DFT results

- C8H24La2O20P4 (#2): r²SCAN+rVV10 shifted to the HSE06 gap refractive index at 589 nm for light polarized at 28° to b 1.62, refractive index (589 nm, nearly ⊥ bc plane) 1.70, refractive index at 589 nm at 37° to the c axis 1.74
- C12H10BrNO (#2): r²SCAN+rVV10 shifted to the HSE06 gap n(589 nm) at 18° from the a axis 1.61, refractive index at 589 nm at 46° to the c axis 1.82, refractive index at 589 nm for light polarized at 41° to b 2.18
- Cs2USCl5 (#107): r²SCAN+U shifted to the HSE06 gap ordinary-ray index of refraction at a wavelength of 589 nm 1.80, refractive index nc at 589 nm 1.99
- Ca3CdCl8 (#166): r²SCAN+rVV10 shifted to the HSE06 gap ordinary-ray index of refraction at a wavelength of 589 nm 1.75, refractive index nc at 589 nm 1.71
- Y3Ag3ZrTe8 (#166): r²SCAN+rVV10 shifted to the HSE06 gap ordinary-ray index of refraction at a wavelength of 589 nm 3.85, refractive index nc at 589 nm 3.70
- C9H6N6 (#2): r²SCAN+rVV10 shifted to the HSE06 gap n(589 nm) at 26° from the a axis 1.52, n (λ = 589 nm, E nearly ⊥ ab) 2.09, refractive index at 589 nm for light polarized at 45° to b 2.11
- CsKRuF6 (Cm): r²SCAN shifted to the HSE06 gap refractive index at 589 nm at 24° to the c axis 1.57, refractive index along the b axis at 589 nm 1.59, n(589 nm) at 24° from the a axis 1.60
- C36H24N6O8S4Zn2 (#2): r²SCAN+rVV10 shifted to the HSE06 gap refractive index at 589 nm for light polarized at 49° to b 1.75, n(589 nm) at 44° from the a axis 1.87, refractive index at 589 nm at 8° to the c axis 2.00